Calculated properties

Formula, Symmetry, Case, Theory, Remark, Result
fluorine–tellurium neutral-atom pair in isolation, -, "lowest-lying state found, measured from the free-atom dissociation limit", scalar-relativistic r²SCAN, not checked against measurements, V(r = 0.2 Å) 8547.4 eV; V(r = 0.25 Å) 5262.6 eV; V(r = 0.3 Å) 3468.7 eV; V(r = 0.35 Å) 2417.3 eV; V(r = 0.4 Å) 1736.2 eV; V(r = 0.45 Å) 1259.7 eV
gaseous SnMe2(OH)2⁻, -, "doublet, anion of: dihydroxodimethyltin", ωB97X-D3(BJ), -, max. Hirshfeld spin population per Me ligand 0.06; net Hirshfeld spin on each coordinated OH group 0.18
am-InGaZnO4, -, "12 O atoms (those within 4 Å of the defect) at an O vacancy holding one H (charge -1; as H on metal; the missing O was bonded to 1 In, 1 Ga and 1 Zn; nearest metals Ga at 1.8 Å, Zn at 2.1 Å, In at 2.6 Å, Zn at 2.7 Å and Zn at 3.3 Å)", r²SCAN, "not checked against measurements; a learned potential made the glass; it may ionize in a larger cell; metals trap two of the electrons, and in HSE06 such forms are almost never as stable as charge +1; includes a lasting rearrangement of the glass; without the cell's charged background, about 0.2 eV higher per unit of positive charge", average initial-state O 1s BE shift vs. the same atoms in the defect-free cell -0.07 eV
CH3NC(CH3)NC(ads) on Rh(111), -, -, rev-vdW-DF2, this method missed its lab check, "E_form (ref. CH4(g), NH3(g), H2(g)) 3.89 eV"
gaseous ethylmethylamine (HNEtMe), -, "C atom (bonded to 3 H and N), gas phase, single molecule", r²SCAN+rVV10, -, shortest C–H bond 1.09 Å; distance from C to its farthest bonded H neighbor 1.10 Å; interatomic distance between bonded C and N atoms 1.45 Å
acid ionization [Hf(H3SiO4)(OH)3(H2O)2](aq) ⇌ H⁺(aq) + [Hf(H3SiO4)(OH)4(H2O)]⁻(aq), -, "ligand, in any protonation state: silicate", DLPNO-CCSD(T)/CBS//B3LYP-D4 plus ωB97M-V/SMD solvation with no outer waters and a literature proton hydration energy, the same calculation in ωB97M-V/SMD missed its lab check; the method's mean absolute error on like measurements is 4.4 log units, −log Ka at 25 °C 7.9
gaseous CoCl2(NMe3), -, name: dichloro(trimethylamine)cobalt, ωB97M-V//ωB97X-D3(BJ), not checked against measurements; a ground state's spin is unsure, AIE (cation is a loosely bound fragment complex) 8.83 eV
CH4 adsorbed on Ru(0001), -, -, rev-vdW-DF2, -, C–H bond length in the adsorbate 1.10 Å
amorphous In-Ga-Zn oxide (In:Ga:Zn = 1:2:1), -, "O vacancy (charge +1; the missing O was bonded to 1 In, 1 Ga and 1 Zn; nearest metals Ga at 1.9 Å, Zn at 2.0 Å, In at 2.6 Å, In at 3.1 Å and Ga at 3.4 Å)", r²SCAN, not checked against measurements; a learned potential made the glass; this form is never the stable one in HSE06, "square root of the second central moment of the full EPR spectrum due to In, Ga and H hyperfine interactions 712.6 mT; rms width of the whole ESR spectrum from In, Ga and H hyperfine coupling with the dominant nucleus omitted 21.8 mT; participation ratio P of the spin distribution (~170-atom cell, whole cell = 1) 0.030"
polar orthorhombic (Pca21) ZrO2 with Lu on 12.5% of the cation sites and Nb on 12.5% of the cation sites, -, "stress-free, one quasi-random Zr24Lu4Nb4O64 cell", r²SCAN+rVV10, -, mean Born effective charge on Lu atoms 3.94 e; mean Born effective charge on Zr atoms 5.41 e; mean Born effective charge on Nb atoms 6.28 e; mean Born effective charge on O atoms -2.67 e
Mo((CH3)3CN)2(CH3NCH2)(N(CH3)2) adsorbed on Mo(321), -, -, optB88-vdW//rev-vdW-DF2, "the same calculation in rev-vdW-DF2 missed its lab check; some starts fell apart, so it may be short-lived", "formation energy taking Mo(s), CH4(g), NH3(g) and H2(g) as the reference states 4.87 eV"
Heusler AlZrPd2, "Fm-3m, no. 225", cell and coordinates from the r²SCAN meta-GGA, r²SCAN + Boltzmann transport with a constant relaxation time, this method missed its lab check on Hall coefficients for a constant mean free path; the lattice has imaginary phonons at 295 K in one or more functionals, "ordinary RH (295 K, B → 0) 0.307 ×10⁻¹⁰ m³/C"
Pca2_1 Hf0.5Zr0.5O2:Ge with 3.12% Ge on the cation sublattice and 1.56% uncompensated O vacancies on the O sublattice, -, "fully relaxed, one Zr16Hf15GeO63 special quasirandom structure (SQS), single-domain, x_1 along the long axis and x_3 along P, with P referenced to fluorite", LDA, not checked against measurements, "d33 -3.2 pm/V; d31 -1.0 pm/V; d32 -2.6 pm/V; d15 -3.6 pm/V; d24 8.4 pm/V; effective piezoelectric coefficient d33,f of a clamped film along c -4.44 pm/V"
"hydroxylated α-cristobalite SiO2(101) (single silanols, 4.9 OH/nm²)", -, "Ta atom (bonded to 5 F, and to O of the surface) of intact adsorbed TaF5, surface coverage 0.61 nm⁻²", PBEsol ΔSCF on r²SCAN+rVV10 geometries, "its lab check passed, but had no case like this; its calibration, in a metal, may not carry over; less sure, as electrons probably drifted into a level that the hole pulls down; less sure for a transition metal in a compound", BE(Ta 4f7/2) relative to E_vac of the surface prior to adsorption (single-line experimental calibration) 33.94 eV
gas-phase reaction [W(OEt)5]2 → 2 W(OEt)5, -, -, a collision-limit estimate on r²SCAN-D4//PBE0-D3(BJ), not checked against measurements; a ground state's spin is unsure, log10 of the upper-bound first-order rate constant (s⁻¹) in the high-pressure limit at 200 °C 5.2; log10 of the upper-bound first-order rate constant (s⁻¹) in the high-pressure limit at 300 °C 8.1; log10 of the upper-bound first-order rate constant (s⁻¹) in the high-pressure limit at 400 °C 10.0
gas-phase reaction TeH(OH) → TeH + OH, -, -, a collision-limit estimate on ωB97M-V//PBE0-D3(BJ), not checked against measurements; spin-orbit coupling is treated only roughly, log10 of the upper-bound first-order rate constant (s⁻¹) in the high-pressure limit at 200 °C -10.6; log10 of the upper-bound first-order rate constant (s⁻¹) in the high-pressure limit at 300 °C -5.9; log10 of the upper-bound first-order rate constant (s⁻¹) in the high-pressure limit at 400 °C -2.6
SiHCH2CHCH2* ⟶ SiCH2CHCH2* + H* at the Si-terminated (011) facet of PtSi (lattice constants b < a < c), -, -, harmonic transition-state theory on rev-vdW-DF2, this method missed its lab check on barriers, "log10 k_fwd (s⁻¹) at 200 °C 7.1; log10 k_fwd (s⁻¹) at 300 °C 8.2; log10 k_fwd (s⁻¹) at 400 °C 8.9; log10(k_rev/s⁻¹) at 300 °C, per site at unit coverages 5.6"
a free-standing (-111) film of 5 cation layers cut from monoclinic (P21/c) ZrO2, -, with 3 HCl taken up on each face per 44 Å² cell, r²SCAN+rVV10, not checked against measurements, "specific surface energy (mean of both faces, relative to the crystal and free HCl at 0 K) -0.27 J/m^2; E_rel w.r.t. monoclinic P21/c bulk and HCl(g) at 0 K -74.5 meV per cation; [E(slab + n HCl) − E(bare slab) − n E(HCl)]/n -1.506 eV"
reaction MoH2Cp2* + H* → MoHCp2* + H2* on Si-terminated Mo3Si(110), -, -, harmonic transition-state theory on r²SCAN+rVV10//rev-vdW-DF2, the same calculation in rev-vdW-DF2 missed its lab check on barriers, "log₁₀(k1/s⁻¹), forward step, per site with θ = 1 for each adsorbed reactant, T = 200 °C 11.0; log₁₀(k1/s⁻¹), forward step, per site with θ = 1 for each adsorbed reactant, T = 300 °C 11.4; log₁₀(k1/s⁻¹), forward step, per site with θ = 1 for each adsorbed reactant, T = 400 °C 11.8; log10(k_rev/s⁻¹) at 300 °C, per site at unit coverages 8.4"
gas-phase dissociative electron attachment e⁻ + IrCp(CO)(NCMe) → Ir(CO)(NCMe) + Cp⁻, -, NCMe: acetonitrile, PBE0-D3(BJ)//ωB97X-D3(BJ), not checked against measurements, 0 K thermochemical threshold energy 1.40 eV
gas-phase dissociative ionization e⁻ + HfCl3(OMe) → HfCl3 + OCH3⁺ (rearranged) + 2 e⁻, -, -, CCSD(T)//ωB97X-D3(BJ), not checked against measurements, 0 K thermochemical threshold energy 12.59 eV
baddeleyite-type HfO2, -, "C in an interstitial position, overall spin moment 0 μB when the defect charge is 0, 1 μB when it is -1, metastable arrangement when it is 0", r²SCAN + one-dimensional multiphonon theory with HSE06 coupling, "one charge is never the lowest (negative U); from an extrapolated curve; depends on where the coupling is taken; such values missed their lab check badly, and real capture can be far faster", "direct non-radiative multiphonon capture cross-section for electrons at 300 K, defect initially in charge state 0 8.7e-15 cm²"
c-Si, -, "Sn–N defect pair (Sn_Si–N_i), charge +1, Cs symmetry, local vibrational mode: the highest of 3", r²SCAN, the structure may be metastable in r2SCAN, "mode frequency (harmonic) 939 1/cm; harmonic mode frequency ω (64-site supercell, Brillouin zone sampled at one point) 943 1/cm; harmonic frequency ω with nitrogen-15 substituted for the defect's nitrogen-14 atom 914 1/cm; ω_harm (²⁸Si → ³⁰Si at one Si 1.71 Å from defect N) 936 1/cm"
gaseous ZnMe2(PMe3)⁺, -, "doublet, cation of: dimethyl(trimethylphosphine)zinc", ωB97X-D3(BJ), -, zero-point vibrational energy 5.019 eV
Ti2AlC, P63/mmc, Ag migration by the interstitial mechanism, RPBE on r²SCAN geometries, not checked against measurements, "migration barrier within the (001) plane 0.25 eV; upper bound on the 3D migration barrier 7.73 eV; formation energy of the highest transition state for Ag migration, referenced to bulk Ag 1.52 eV"
wurtzite AlN co-doped with Mg (8.33% of cation sites) and Zr (8.33% of cation sites), -, "(0001) film, +3% epitaxial strain, one Al40Mg4Zr4N48 SQS supercell", LDA, not checked against measurements, static dielectric tensor component ε11 = ε22 at constant strain (3 ∥ c) 9.45; ε33^S (static) 13.31
gas-phase reaction Al(hfac)Cl2 → AlCl2 + hfac, -, hfac: hexafluoroacetylacetonate, rev-vdW-DF2//PBE0-D3(BJ), not checked against measurements, ΔrH(298 K) 546.5 kJ mol⁻¹
gaseous W(CO)4(N2)⁺, -, "doublet, cation of: tetracarbonyl(dinitrogen)tungsten", ωB97X-D3(BJ), -, zero-point vibrational energy 1.109 eV
P63mc 4H-SiC with 6.25% Sn occupancy of the Si sublattice (3.0×10²¹ cm⁻³), -, "ordered array of neutral impurities on hexagonal (h) sites, 4 nearest-neighbor C, pure host's r2SCAN lattice, local symmetry 3m, spin-orbit coupling neglected", TASK on r²SCAN geometries, "not checked against measurements; another form is close in energy, and other methods may prefer it", cell volume times rms matrix element of the dopant potential between conduction states separated by 1.18 Å⁻¹ and lying 0.00 eV from the band edge 21 eV Å³
amorphous Si3N4 with 4.3 NH2 and 4.3 NH per nm², -, "reaction N-H* + Hf(MeCp)2Me2 → N-Hf(MeCp)2Me* + CH4 (Hf(MeCp)2Me2 = dimethylbis(methylcyclopentadienyl)hafnium) at a full inhibitor layer of acetic acid (bound by AcOH + NH2* → C2H3O2* + NH3; 4.3 per nm²), 1.16 nm² cell", ωB97M-V//r²SCAN+rVV10, not checked against measurements; a spectator ligand has slipped on or left its metal; its edge-sharing tetrahedra may be unusually reactive; one patch of a glass that a learned potential made; the slab has a lower form, reaction energy from the separated reactants to the adsorbed products 0.12 eV; net reaction energy with reactants and products at infinite separation 0.01 eV
reaction Ni(acac)2* → Ni(CH3C(O)CHC(CH2)O)(acac)* + H* on Ni/Si-terminated NiSi(111) precovered with 2.6 Si per nm², -, "1.54 nm² cell, acac: acetylacetonate", r²SCAN+rVV10//rev-vdW-DF2, the same calculation in rev-vdW-DF2 missed its lab check on clean surfaces' barriers, activation energy (Ea) relative to the adsorbed reactant state 1.56 eV; energy of the activated complex relative to the reactant in the gas phase -0.82 eV
wurtzite Al0.75Sc0.25N with Mg on 4.17% of the cation sites and Hf on 4.17% of the cation sites, -, "stress-free, one quasi-random Al32Sc12Hf2Mg2N48 cell, single domain", r²SCAN, not checked against measurements, "e33 2.30 C m⁻²; e31 -0.69 C m⁻²; e15 -0.26 C m⁻²; e31,f -1.98 C m⁻²"